formula  symmetry  case  method  remark  result
CoCu₂In  P4/mmm, #123  -  MACE-MPA-0 (machine-learned potential)  -  lowest zone-centre optic mode frequency (negative when imaginary) 102.2 cm^-1
AlBP2  R3m  -  PET-OMat-S+D3(BJ) (machine-learned potential)  -  lowest zone-centre optic mode frequency (negative when imaginary) 139.9 cm^-1; isotropic average of the lattice thermal conductivity tensor at 300 K 68.24 W/m-K; lattice thermal conductivity perpendicular to the c axis at 300 K 66.05 W/m-K; κ_ph ∥ c at 300 K 72.64 W/m-K; direction-averaged lattice contribution to the thermal conductivity at 300 K with every element isotopically pure 69.05 W/m-K
CuBrCl  P21/m  -  r2SCAN+D3(BJ)  doubtful  lowest zone-centre optic mode frequency (negative when imaginary) 47.31 cm^-1
Na₂O₆SiTe  R3, #146  -  DFT-PBEsol  -  lowest zone-centre optic mode frequency (negative when imaginary) 186.0 cm^-1; mean high-frequency relative permittivity 3.225; directionally averaged long-wavelength refractive index 1.796; n_e − n_o -0.232
BaBrSe  Immm, #71  -  optPBE-vdW  -  lowest zone-centre optic mode frequency (negative when imaginary) 43.85 cm^-1
Bi₂S₂Te  C2/m, #12  +0.75% uniaxial strain along [100]  rVV10  doubtful: it relaxed to a cell whose proportions differ from the given one's by over 8%  lowest zone-centre optic mode frequency (negative when imaginary) 42.47 cm^-1
In2Ga2As3Sb  P3m1  +0.5% biaxial strain in the (0001) plane  PET-OMat-S (machine-learned potential)  -  lowest zone-centre optic mode frequency (negative when imaginary) 31.70 cm^-1
Ba₃MgO  Pm3̄m, #221  +2% biaxial strain in the (001) plane  DFT-HSE06  -  lowest zone-centre optic mode frequency (negative when imaginary) -74.50 cm^-1
Au₂CoRu  I4̄m2, #119  -  SevenNet-0 (machine-learned potential)  doubtful: it relaxed to a cell whose proportions differ from the given one's by over 8%  lowest zone-centre optic mode frequency (negative when imaginary) -67.89 cm^-1
Be₂S₃SeZn₂  C2, #5  -  DFT-r2SCAN  -  lowest zone-centre optic mode frequency (negative when imaginary) 108.9 cm^-1; mean high-frequency relative permittivity 5.434; directionally averaged long-wavelength refractive index 2.331
CrTi₂  Cmcm, #63  at 4 GPa  PET-OMAD-S (machine-learned potential)  -  lowest zone-centre optic mode frequency (negative when imaginary) 127.3 cm^-1
GeSe₆SiZn₂  R3, #146  +0.75% uniaxial strain along [0001]  HSE06+D3(BJ)  -  lowest zone-centre optic mode frequency (negative when imaginary) 45.90 cm^-1
MoNi  P4/mmm, #123  -  DFT-HSE06  -  lowest zone-centre optic mode frequency (negative when imaginary) 182.9 cm^-1
AgCdCuSiTe₄  I4̄, #82  -  SevenNet-l3i5 (machine-learned potential)  -  lowest zone-centre optic mode frequency (negative when imaginary) 34.51 cm^-1
BY₂  R3̄m, #166  on the lattice of Y2C  DFT-r2SCAN  -  lowest zone-centre optic mode frequency (negative when imaginary) 112.0 cm^-1
VTaNb  I4mm  -  DFT-PBEsol  -  lowest zone-centre optic mode frequency (negative when imaginary) 156.6 cm^-1; e-ph resistivity at 300 K (I ∥ ab) 23.96 micro-ohm cm; phonon-limited resistivity along the c axis at 300 K 35.88 micro-ohm cm; λ 1.242; electron MFP at 300 K 2.023 nm